Computed values

D022 NbAl3 (-2% [110] uniaxial strain) was studied in PET-MAD-S 1.6 (machine-learned potential), where its ΔE vs. the undeformed cell equals 5.823 meV/atom and its axial stress under uniaxial loading (tensile positive) equals -6.168 GPa.